DFT results

When Co2Si-type Sr2Ge is calculated with r2SCAN+rVV10, the calculated band gap is 0.64 eV.

We ran r2SCAN+rVV10 on PbSrCs2F6 in I4/m and found that its ω_max(Γ) without LO-TO splitting is 432 cm^-1, its position of the strongest Raman peak is 65 cm^-1, its Raman scattering efficiency of the strongest peak above 50 cm⁻¹ is 9.1 10⁻⁹ per cm and steradian, its total Raman scattering efficiency above 50 cm⁻¹ (excluding LO modes) is 27.8 10⁻⁹ per cm and steradian and its integrated intensity of the strongest Raman peak relative to the total above 50 cm⁻¹ (LO modes excluded) is 33 %.

When CaCCl in C2/m is calculated with DFT-r2SCAN, the density is 2.17 g/cm3, the decomposition energy (negative if stable) is 90 meV per atom and the E_coh is 5.09 eV atom⁻¹.

When double perovskite TaSmBa2O6 in I4/m is calculated with DFT-r2SCAN, the optical dielectric constant is 4.31, the min. optical phonon freq. (Γ point) is -16 cm^-1 and the top of the phonon spectrum at Γ with the LO–TO correction applied is 808 cm^-1.

We ran DFT-r2SCAN on Pt2Ti in Immm and found that its volume per atom is 15.2 Å3/atom.

When RbN4Cl in P-4m2 is calculated with r2SCAN+rVV10, the volume per atom is 27.6 Å3/atom.

We ran at 0 K, r2SCAN on rhombohedral ZrPbO3 in R3c and found that its maximum clamped Pockels coefficient r^S is 14.16 pm/V, its max. n³r^S is 175.9 pm/V and its clamped (n³r/ε)_max with ε along the field is 4.71 pm/V.

We ran r2SCAN+rVV10 on KRbTe2 in P-62m and found that its volume per atom is 44.4 Å3/atom.